First-principles data

r²SCAN gives tetragonal Ag2Al2Y [No. 139] an imaginary part of the dielectric constant due to interband transitions at 3 eV of 9.9 and an imaginary part of the dielectric constant due to interband transitions at 5 eV of 8.3. r²SCAN predicts that tetragonal RhRuY2 [No. 123] has an imaginary part of the dielectric constant due to interband transitions at 0.5 eV of 58, an imaginary part of the dielectric constant due to interband transitions at 0.75 eV of 35, an imaginary part of the dielectric constant due to interband transitions at 1 eV of 19, an imaginary part of the dielectric constant due to interband transitions at 1.25 eV of 18, an imaginary part of the dielectric constant due to interband transitions at 1.5 eV of 15 and an imaginary part of the dielectric constant due to interband transitions at 2 eV of 11. r²SCAN predicts that tetragonal MoPd6Sn [No. 123] has an imaginary part of the dielectric constant due to interband transitions at 3 eV of 17 and an imaginary part of the dielectric constant due to interband transitions at 5 eV of 6.2. r2SCAN+U gives cubic F12Mn4Na3 [No. 204] an imaginary part of the dielectric constant due to interband transitions at 3 eV of 0.04 and an imaginary part of the dielectric constant due to interband transitions at 5 eV of 0.05. r²SCAN gives tetragonal Ag2GaZn [No. 123] an imaginary part of the dielectric constant due to interband transitions at 3 eV of 8.3 and an imaginary part of the dielectric constant due to interband transitions at 5 eV of 2.7. r²SCAN gives rhombohedral GaNSc2 [No. 166] an imaginary part of the dielectric constant due to interband transitions at 0.5 eV of 11, an imaginary part of the dielectric constant due to interband transitions at 0.75 eV of 11, an imaginary part of the dielectric constant due to interband transitions at 1 eV of 11, an imaginary part of the dielectric constant due to interband transitions at 1.25 eV of 10, an imaginary part of the dielectric constant due to interband transitions at 1.5 eV of 13 and an imaginary part of the dielectric constant due to interband transitions at 2 eV of 12. r2SCAN+rVV10 predicts that monoclinic Ag3Sb2Sr [No. 12] has an imaginary part of the dielectric constant due to interband transitions at 3 eV of 16 and an imaginary part of the dielectric constant due to interband transitions at 5 eV of 6.9. r²SCAN predicts that HfZr2Si2 [P4/mbm] has an imaginary part of the dielectric constant due to interband transitions at 0.5 eV of 55, an imaginary part of the dielectric constant due to interband transitions at 0.75 eV of 40, an imaginary part of the dielectric constant due to interband transitions at 1 eV of 24, an imaginary part of the dielectric constant due to interband transitions at 1.25 eV of 19, an imaginary part of the dielectric constant due to interband transitions at 1.5 eV of 19 and an imaginary part of the dielectric constant due to interband transitions at 2 eV of 19. r²SCAN predicts that monoclinic Al5Ga7 [No. 12] has an imaginary part of the dielectric constant due to interband transitions at 0.5 eV of 334, an imaginary part of the dielectric constant due to interband transitions at 0.75 eV of 177, an imaginary part of the dielectric constant due to interband transitions at 1 eV of 91, an imaginary part of the dielectric constant due to interband transitions at 1.25 eV of 50, an imaginary part of the dielectric constant due to interband transitions at 1.5 eV of 29 and an imaginary part of the dielectric constant due to interband transitions at 2 eV of 12. r²SCAN predicts that orthorhombic Al3InLa2 [No. 69] has an imaginary part of the dielectric constant due to interband transitions at 0.5 eV of 13, an imaginary part of the dielectric constant due to interband transitions at 0.75 eV of 11, an imaginary part of the dielectric constant due to interband transitions at 1 eV of 16, an imaginary part of the dielectric constant due to interband transitions at 1.25 eV of 23, an imaginary part of the dielectric constant due to interband transitions at 1.5 eV of 20 and an imaginary part of the dielectric constant due to interband transitions at 2 eV of 16. r²SCAN predicts that tetragonal Cu3Ga4Sr2Zn [No. 115] has an imaginary part of the dielectric constant due to interband transitions at 0.5 eV of 50, an imaginary part of the dielectric constant due to interband transitions at 0.75 eV of 31, an imaginary part of the dielectric constant due to interband transitions at 1 eV of 30, an imaginary part of the dielectric constant due to interband transitions at 1.25 eV of 22, an imaginary part of the dielectric constant due to interband transitions at 1.5 eV of 23 and an imaginary part of the dielectric constant due to interband transitions at 2 eV of 13. r²SCAN predicts that tetragonal CCoNi2Sc [No. 123] has an imaginary part of the dielectric constant due to interband transitions at 3 eV of 12 and an imaginary part of the dielectric constant due to interband transitions at 5 eV of 9.4.